Task: estimate the r2SCAN + spin-orbit coupling result for tetragonal Li<sub>6</sub>MgO<sub>4</sub> (space group P4<sub>2</sub>/nmc, No. 137).
Answer: SOC-induced valence-band spin splitting 0.00 meV, linear-in-k valence-band spin-splitting parameter 0.00 eV Å, spin splitting of the conduction band 0.00 meV and CB spin-splitting coefficient α 0.00 eV Å

Q: What does r2SCAN+rVV10 give for monoclinic C<sub>5</sub>H<sub>7</sub>ClN<sub>2</sub>O<sub>3</sub>S (space group P2<sub>1</sub>/c, No. 14)?
A: The n(C 2p) per atom summed over filled states is 2.7, the carbon 2p band centre (filled states only, valence band top at zero) is -4.42 eV, the n(H 1s) per atom summed over filled states is 0.6, the hydrogen 1s band centre (filled states only, valence band top at zero) is -5.92 eV, the n(O 2p) per atom summed over filled states is 4.9 and the oxygen 2p band centre (filled states only, valence band top at zero) is -2.36 eV.

Task: estimate the r2SCAN+U result for triclinic Mn<sub>8</sub>O<sub>13</sub>F<sub>3</sub> (space group P1, No. 1).
Answer: magnetisation μ<sub>0M</sub> 1.34 T and spin polarization at E<sub>F</sub> 100 %

Task: estimate the r2SCAN shifted to the HSE06 gap result for monoclinic Gd<sub>2</sub>Te<sub>4</sub>O<sub>11</sub> (space group C2/c, No. 15).
Answer: direct absorption edge (α = 1 μm⁻¹) 4.78 eV, calculated optical absorption onset relative to E<sub>g</sub> 0.13 eV, direct absorption edge (α = 10 μm⁻¹) 4.88 eV, absorption coefficient at 589 nm from direct transitions 0.00 per μm and ideal PCE at 0.5 μm absorber thickness (direct transitions only) 0.0 %

Task: estimate the HSE06 result for TbUSe4 (space group C2/m, #12) (remark: 4f levels left out).
Answer: calculated E<sub>g</sub> 1.68 eV

Task: estimate the r2SCAN+rVV10 result for tetragonal La<sub>5</sub>P<sub>4</sub>O (space group I4, No. 79).
Answer: n(La 5d) per atom summed over filled states 1.9, occupied La 5d band centre relative to E<sub>F</sub> -2.96 eV, n(La 4f) per atom summed over filled states 0.2, occupied La 4f band centre relative to E<sub>F</sub> -2.22 eV, n(P 3p) per atom summed over filled states 3.8 and occupied P 3p band centre relative to E<sub>F</sub> -2.36 eV

Q: What does r2SCAN give for Co2Ni5Rh4 (space group C2/m)?
A: The NN Co–Ni separation is 2.48 angstrom, the NN Co–Rh separation is 2.50 angstrom and the NN Ni–Rh separation is 2.55 angstrom.

Task: estimate the r2SCAN result for WMnRh6 (space group P4/mmm).
Answer: magnetisation μ<sub>0M</sub> 0.40 T and spin polarization at E<sub>F</sub> 19 %

Q: What does r2SCAN give for monoclinic LiInGe<sub>2</sub>O<sub>6</sub> (space group C2/c, No. 15)?
A: The magnitude of C<sub>Q</sub>(In) is 80.5 MHz, the highest pure quadrupole resonance frequency of indium is 12.9 MHz, the principal EFG component V<sub>zz</sub> at the Ge site is -6.75 ×10²¹ V/m², the η of the EFG at Ge is 0.46, the magnitude of C<sub>Q</sub>(Ge) is 32.0 MHz and the highest pure quadrupole resonance frequency of germanium is 5.24 MHz.

Task: estimate the r2SCAN+rVV10 result for monoclinic Ca<sub>6</sub>Au<sub>2</sub>NS (space group P2<sub>1</sub>/c, No. 14).
Answer: average Bader volume per Ca atom 15.4 Å^3, average Bader volume per Au atom 51.1 Å^3, average Bader volume per N atom 21.2 Å^3 and average Bader volume per S atom 32.0 Å^3

Q: What does r2SCAN+rVV10 give for triclinic C<sub>30</sub>H<sub>24</sub>N<sub>4</sub>O<sub>2</sub> (space group P1, No. 1)?
A: The n(N 2p) per atom summed over filled states is 3.3 and the nitrogen 2p band centre (filled states only, valence band top at zero) is -5.11 eV.

Q: What does HSE06 give for stillwellite-type PrGeBO<sub>5</sub> (space group P3<sub>1</sub>, No. 144) (remark: 4f levels left out)?
A: The calculated E<sub>g</sub> is 6.03 eV.

Q: What does r2SCAN give for the Mössbauer signal from 99Ru nuclei in trigonal Sr<sub>3</sub>ScRu<sub>2</sub>O<sub>9</sub> (space group P-3m1, No. 164)?
A: The Ru Mössbauer shift δ (w.r.t. Ru metal) is -0.09 mm/s and the Ru quadrupole interaction eQV_zz is -0.03 mm/s.

Task: estimate the r2SCAN result for GaF3 (space group Fd-3m).
Answer: C11 119 GPa, C12 45.7 GPa and C44 52.5 GPa

Task: estimate the r2SCAN+U result for NiMnF6 (space group R-3).
Answer: n(Ni 3d) per atom summed over filled states 8.1, nickel 3d band centre (filled states only, valence band top at zero) -1.48 eV, n(Mn 3d) per atom summed over filled states 4.6, manganese 3d band centre (filled states only, valence band top at zero) -4.04 eV, n(F 2p) per atom summed over filled states 5.6 and fluorine 2p band centre (filled states only, valence band top at zero) -2.79 eV

Q: What does r2SCAN+rVV10 give for Cu2FeGeTe4 (space group I-42m)?
A: The ab-plane effective electron mass is 0.65 m0 and the electron effective mass along [001] is 7.0 m0.